DFT results

rev-vdW-DF2 on r2SCAN+rVV10 geometries run on H-free amorphous silicon oxycarbide with 9 at.% C (Si42C10O64 model), reaction Si-O + HCl → Si-Cl + H-O of one molecule with one Si-O bond, at one 1.67 Å bond picked as typical, with the attacked Si bonded to 3 O and 1 C, and the leaving O to 2 Si at an angle of 131° to the bond (remark: barely checked against measurements; the glass is a bond-switching model; probably about 0.2 eV too low, to judge by coupled cluster on molecules) finished: energy of the activated complex relative to the free gas and the bare glass = 1.70 eV, reaction barrier measured from the molecule's most stable state beside the bond = 2.21 eV